According to DFT (PBEsol), sphalerite-structure AlN:Lu (25 at.% of cations) (stress-free, Al36Lu12N48 SQS supercell, one configuration) (remark: not checked against measurements) has an a-axis lattice constant of 4.551 Å.